Computed values

r²SCAN run on Sn5STe4 (R3m), +1% biaxial strain in the (11-20) plane finished: mean atomic volume = 32 Å³ per atom
rVV10 run on C6Br4O6Ru2 (C2/m), at 4 GPa finished: mean atomic volume = 17 Å³ per atom